Compound; Case; Theory; Remark; Result
amorphous In-Ga-Zn-O (In:Ga:Zn = 1:3:2); "O atom (bonded to 2 Ga and 1 Zn; 2.57 Å from the defect) at an O vacancy holding one H (charge +1; as H on metal; the missing O was bonded to 3 Ga; nearest metals Ga at 1.7 Å, Ga at 1.9 Å, Ga at 2.0 Å, Zn at 3.5 Å and Zn at 3.5 Å)"; r2SCAN; "not checked against measurements; a learned potential made the glass; without the cell's charged background, about 0.2 eV higher per unit of positive charge; with the core hole its sign may differ"; "initial-state chemical shift of the O 1s binding energy from its mean in the defect-free film 0.22 eV; O 1s binding energy shift without final-state effects, relative to the same atom in the absence of the defect 0.02 eV"
amorphous In-Ga-Zn-O (In:Ga:Zn = 1:4:1); "In atom (bonded to 4 O; to 5 O without the defect; 2.72 Å from the defect) at an O vacancy (charge +2; the missing O was bonded to 1 In and 2 Ga; nearest metals Ga at 2.6 Å, In at 2.7 Å, Ga at 3.1 Å, Ga at 3.3 Å and Zn at 3.4 Å)"; r2SCAN; "such values missed their lab check, which had only other elements; a learned potential made the glass; includes a lasting rearrangement of the glass"; "C_Q(¹¹⁵In) 244 MHz; quadrupole asymmetry parameter η 0.47"